Computed values

| compound | space group | functional | remark | mixing enthalpy with respect to Imm2 Cu2SnS3 and Imm2 Cu2ZrS3 [meV atom⁻¹] |
|---|---|---|---|---|
| monoclinic Cu4ZrSnS6 | Cm | DFT (r2SCAN) | doubtful: the cell and its end members may not have kept one structure | 44.98 |